Cs2AsS5 (#2)
functional: r2SCAN+rVV10
conduction-band effective mass: 1.20 mₑ

Mn3CuAl4 (#47)
functional: r²SCAN
stiffness matrix element C44: 73.4 GPa
stiffness matrix element C55: 107 GPa
stiffness matrix element C66: 119 GPa

Sc3PdCu2In3 (P-62m)
functional: r²SCAN
R(450 nm): 41 %
R(550 nm): 59 %
R(633 nm): 53 %
R(650 nm): 54 %

monoclinic RbH2PO4 (#14)
functional: r²SCAN
modulus of rigidity: 10.8 GPa
Young modulus: 28.6 GPa
Poisson's ratio: 0.32
volumetric mass density: 2.85 g/cm^3
inverse volume compressibility: 24.6 GPa
elastic anisotropy index Aᵁ: 1.6
expt.: RbH2PO4 (tetragonal, I-42d): density = 2.8 g/cm³ (single crystal, 298 K)

HfNb3Mn4 (#123)
functional: r²SCAN
average partial charge on hafnium by Bader partitioning: 1.21 e
average partial charge on niobium by Bader partitioning: 0.68 e
average partial charge on manganese by Bader partitioning: -0.81 e

Cu2NiV3(PO4)6 (#1)
functional: r2SCAN+U
conduction-band effective mass: 6.00 mₑ

LaMgGa2 (Pnma)
functional: r²SCAN
orbital-resolved DOS at EF for La 5d (eV⁻¹ per La atom): 0.81
orbital-resolved DOS at EF for La 4f (eV⁻¹ per La atom): 0.072
orbital-resolved DOS at EF for Ga 4s (eV⁻¹ per Ga atom): 0.020
orbital-resolved DOS at EF for Ga 4p (eV⁻¹ per Ga atom): 0.33

Cu2BeSiSe4 (I-42m)
functional: HSE06
calculated VBM–CBM gap: 1.7 eV

SrFeAl4 (#51)
functional: r²SCAN
Vzz(Sr): -3.43 ×10²¹ V/m²
electric field gradient asymmetry η at the strontium nucleus: 0.78
absolute value of the nuclear quadrupole coupling constant of strontium: 25.3 MHz
highest pure quadrupole resonance frequency of strontium: 4.00 MHz
Vzz(Fe): -4.43 ×10²¹ V/m²
electric field gradient asymmetry η at the iron nucleus: 0.10

ZrTiSe3 (C2/m)
functional: r²SCAN
formation energy from the elements: -1.4 eV per atom

PbBi6S10 (R-3m)
functional: r2SCAN shifted to the HSE06 gap+SOC
ordinary index no at 589 nm (E ⊥ c): 4.96
index of refraction for c-polarized light (589 nm): 4.30

NaBa2Ag2 (#127)
functional: r²SCAN
Ba 5p PDOS per atom integrated over occupied states: 6.0
occupied Ba 5p band centre relative to EF: -14.52 eV
Ag 4d PDOS per atom integrated over occupied states: 9.9
occupied Ag 4d band centre relative to EF: -4.95 eV

SrLa2Se3 (#71)
functional: r2SCAN+rVV10
orbital-resolved DOS at EF for Sr 4d (eV⁻¹ per Sr atom): 0.27
orbital-resolved DOS at EF for La 5d (eV⁻¹ per La atom): 0.87
orbital-resolved DOS at EF for La 4f (eV⁻¹ per La atom): 0.18
orbital-resolved DOS at EF for Se 4p (eV⁻¹ per Se atom): 0.056

Rb2Yb2SbP (#99)
functional: r2SCAN+rVV10
energy above hull (E_hull): 103 meV per atom
cohesive energy (E_coh): 3.01 eV per atom
volumetric mass density: 5.23 g/cm^3
energy of formation including the spin-orbit interaction: -0.907 eV per atom

Sc5Si2Bi2 (Cmce)
functional: r²SCAN
NN Sc–Si separation: 2.76 angstrom
NN Sc–Bi separation: 3.00 angstrom

Bi2NiGeO6 (#146)
functional: r2SCAN+U shifted to the HSE06 gap
direct optical absorption onset E_onset at 1 μm⁻¹: 4.22 eV
calculated absorption onset relative to the band gap: 0.16 eV
direct optical absorption onset E_onset at 10 μm⁻¹: 4.49 eV
absorption coefficient at 589 nm from direct transitions: 0.00 per μm
maximum theoretical PV efficiency for a 0.5-micrometer-thick absorber (direct absorption only): 0.0 %